Crystal	Case	Method	Remark	Result
a vacancy of Li at the 180° domain wall on (11-20) in R3c LiTaO3	the Y wall, charge -1, defect at (0.25, 0.25, 0.25) of the non-polar parent's rhombohedral cell, one defect per 81 Å² of wall	HSE06 on r2SCAN+rVV10 geometries	not checked against measurements; uncorrected for its images' field, which can attract the wall	energy of attraction between the defect and the domain wall (negative if they repel) 0.057 eV; absolute value of the defect energy difference between the two domains 0.002 eV
N on the O sublattice at the 180° domain boundary on (010) in polar orthorhombic HfO2 (Pca2_1, No. 29)	opposite tetragonal distortion in the two domains, polar layers in registry, Pbca at the wall, q = -1, defect at (0.25, 0.25, 0.25) in the paraelectric parent cell, 4-fold O site, areal defect density 1/(53 Å²)	HSE06 on r2SCAN+rVV10 geometries	not checked against measurements; uncorrected for its images' field, which can attract the wall	energy of attraction between the defect and the domain wall (negative if they repel) 0.017 eV; absolute value of the defect energy difference between the two domains 0.001 eV
Al on the Hf sublattice at the 180° domain boundary on (010) in polar orthorhombic HfO2 (Pca2_1, No. 29)	tetragonal order parameter of equal sign on both sides, polar layers in registry, charge q = -1, defect at (0, 0, 0) referred to the nonpolar parent cell, 53 Å² of wall per defect	HSE06 on r2SCAN+rVV10 geometries	not checked against measurements; the wall slides freely from some places; uncorrected for its images' field, which can attract the wall	energy of attraction between the defect and the domain wall (negative if they repel) 0.319 eV
Zr on the Hf sublattice at the 180° domain boundary on (010) in polar orthorhombic Hf0.5Zr0.5O2 (Pca2_1, No. 29)	tetragonal pattern preserved, polar layers aligned, layered cation ordering alternating along c, charge state 0, defect at (0, 0, 0) in the nonpolar parent cell, one defect per 53 Å² of wall area	HSE06 on r2SCAN+rVV10 geometries	not checked against measurements	energy of attraction between the defect and the domain wall (negative if they repel) 0.020 eV; absolute value of the defect energy difference between the two domains 0.001 eV
Si_Al–C_N pair at the 180° (10-10) domain wall in wurtzite AlN	IDB* (zigzag) domain wall, defect charge 0, positions (0.333, 0.667, 0) and (-0.333, 0.333, 0) in units of the non-polar parent lattice vectors, 93 Å² of wall per defect	HSE06 on r2SCAN+rVV10 geometries	not checked against measurements	energy of attraction between the defect and the domain wall (negative if they repel) 0.057 eV; absolute value of the defect energy difference between the two domains 0.000 eV
La on the Hf sublattice paired with a missing O atom at the 180° ferroelectric domain wall on (010) in polar orthorhombic (Pca2₁) Hf0.5Zr0.5O2	with the tetragonal pattern reversed and the polar layers in register, which is locally Pbca, cations ordered in planes that alternate along c, charge +1, defect at (0, 0, 0) and (-0.25, -0.25, -0.25) of the non-polar parent's cell, 3-fold O site, one defect per 53 Å² of wall	LDA on r2SCAN+rVV10 geometries	not checked against measurements; uncorrected for its images' field, which can attract the wall	energy of attraction between the defect and the domain wall (negative if they repel) -0.018 eV; absolute value of the defect energy difference between the two domains 1.313 eV
Ce on the Hf sublattice at the 180° domain boundary on (010) in polar orthorhombic HfO2 (Pca2_1, No. 29)	tetragonal order parameter of equal sign on both sides, polar layers in registry, charge q = 0, defect at (0, 0, 0) referred to the nonpolar parent cell, 53 Å² of wall per defect	HSE06 on r2SCAN+rVV10 geometries	not checked against measurements	energy of attraction between the defect and the domain wall (negative if they repel) 0.227 eV; absolute value of the defect energy difference between the two domains 0.001 eV
Si in place of Ga at the 180° domain wall on (21-30) in wurtzite GaN	an IDB* with a kink every 2½ cells, whose step moves those kinks, charge +1, one defect per 87 Å² of wall	r2SCAN+rVV10	not checked against measurements; uncorrected for its images' field, which can attract the wall	energy of attraction between the defect and the domain wall (negative if they repel) 0.191 eV; absolute value of the defect energy difference between the two domains 0.000 eV
Nd in place of Hf at the 180° domain wall on (010) in polar orthorhombic (Pca21) Hf0.5Zr0.5O2	with the tetragonal pattern reversed and the polar layers in register, which is locally Pbca, cations ordered in planes that alternate along c, charge -1, defect at (0, 0, 0) of the non-polar parent's cell, one defect per 53 Å² of wall	r2SCAN on r2SCAN+rVV10 geometries	not checked against measurements; uncorrected for its images' field, which can attract the wall	energy of attraction between the defect and the domain wall (negative if they repel) 0.067 eV; absolute value of the defect energy difference between the two domains 0.000 eV
Zr_Ga at the 180° (10-10) domain wall in wurtzite GaN	IDB* zigzag inversion boundary, net charge +1 on the defect, defect density on the wall 1 per 99 Å²	LDA on r2SCAN+rVV10 geometries	not checked against measurements; uncorrected for its images' field, which can attract the wall	energy of attraction between the defect and the domain wall (negative if they repel) 0.095 eV; absolute value of the defect energy difference between the two domains 0.000 eV
W-on-Nb substitutional defect at the 180° ferroelectric domain wall parallel to (11-20) in R3c LiNbO3	Y-wall, charge state +1, defect site (0.5, 0.5, 0.5) in rhombohedral coordinates of the non-polar reference structure, 82 Å² wall area per defect	PBEsol on r2SCAN+rVV10 geometries	not checked against measurements; uncorrected for its images' field, which can attract the wall	energy of attraction between the defect and the domain wall (negative if they repel) 0.031 eV; absolute value of the defect energy difference between the two domains 0.002 eV
O vacancy at the 180° domain boundary on the (110) plane in polar Pca2₁ HfO2	with the tetragonal pattern reversed and the polar layers in register, charge +2, defect at (0.25, 0.75, 0.25) of the non-polar parent's cell, 3-fold O site, one defect per 73 Å² of wall	r2SCAN+rVV10	not checked against measurements; uncorrected for its images' field, which can attract the wall	energy of attraction between the defect and the domain wall (negative if they repel) 0.933 eV; absolute value of the defect energy difference between the two domains 0.001 eV